Calculated properties

crystal, case, functional, ECN(Gd), average bond length of Gd [Å], ECN(Hf), average bond length of Hf [Å], ECN(Zr), average bond length of Zr [Å]
monoclinic (P21/c) Hf0.5Zr0.5O2 with Gd on 12.5% of cation sites and F on 6.25% of anion sites, "stress-free, one quasi-random Hf14Zr14Gd4O60F4 cell", r²SCAN+rVV10, 6.8, 2.281, 6.7, 2.131, 6.6, 2.141